Q: What does r²SCAN molecular dynamics give for the recoil ejection of MoO from the surface of monolayer of MoS2, then modified (S replaced by 2 O: 8.6 per nm²) (Mo at z_top − 3.35 Å (z_top = highest atom), MoO kicked as one unit along the outward normal with its shared ligands, bonded to the surface via 3 Mo-S, 3 Mo-O and 1 O-Mo, A = 1.40 nm², T = 0 K, 11.96 eV recoil, single trajectory, fragment = kicked atoms + ligands that went with them − any that came off)?
A: The upward displacement of the departing fragment at t = 125.77 fs is 3.53 Å, the upward displacement of the departing fragment at t = 167.59 fs is 4.02 Å and the upward displacement of the departing fragment at t = 221.59 fs is 4.51 Å.

Task: estimate the HSE06-D3(BJ)//r²SCAN+rVV10 with a ωB97M-V cluster correction result for the reaction N-H* + Al2Me6 → N-Al2Me5* + CH4 (first ligand exchange) on β-Si3N4(0001) surface with 6.0 NH2/nm² and 6.0 NH/nm² (1.50 nm² surface cell) (remark: not checked against measurements; a bond of the adsorbed molecule has already changed).
Answer: adsorption energy prior to reaction (negative values indicate binding) -1.28 eV